| formula | space group | method | ΔE_f [eV atom⁻¹] |
|---|---|---|---|
| Co2NiSi6 | I4/mmm | PET-OMat-S (machine-learned potential) | -0.44 |